zircon-type ScPO<sub>4</sub> was studied in DFT-HSE06 (remark: the highest of several in any direction), where its LO phonon at Γ equals 1223 cm⁻¹.